An In atom (neighbours O at 2.02, 2.13, 2.16, 2.18 and 2.20 Å; H at 2.09 Å; nearest metal Zn at 2.88 Å; 2.09 Å from the defect) at an O vacancy holding two H (charge +1; as two H on metals; the missing O was bonded to 1 In, 1 Ga and 1 Zn; nearest metals Zn at 1.7 Å, Ga at 2.0 Å, In at 2.3 Å, Ga at 2.8 Å and Zn at 3.6 Å) in amorphous indium gallium zinc oxide with an atomic ratio of In:Ga:Zn = 2:1:1 was studied in r2SCAN meta-GGA (remark: a learned potential made the glass; the structure isn't a minimum in HSE06; this form is never the stable one in HSE06), where its spin-up minus spin-down s-electron count in the atomic PAW sphere equals -0.002 electrons, its p-electron spin moment of the atom within its PAW sphere equals 0.001 electrons and its on-site d spin population (PAW sphere) equals 0.007 electrons. Within HSE06 on r²SCAN geometries, an O atom (neighbours Ga at 1.86 Å (which has 4 O), Zn at 1.94 Å (4 O), Zn at 1.94 Å (4 O), In at 2.40 Å (4 O); 3.03 Å from the defect) at an O vacancy (charge +1; the missing O was bonded to 2 In and 1 Ga; nearest metals In at 1.6 Å, In at 2.3 Å, Ga at 2.8 Å, Zn at 3.3 Å and Ga at 3.4 Å) in amorphous indium gallium zinc oxide with an atomic ratio of In:Ga:Zn = 1:3:2 (remark: a learned potential made the glass; this form is never the stable one in HSE06) is found to have a spin-up minus spin-down s-electron count in the atomic PAW sphere of 0.006 electrons and a p-electron spin moment of the atom within its PAW sphere of 0.048 electrons.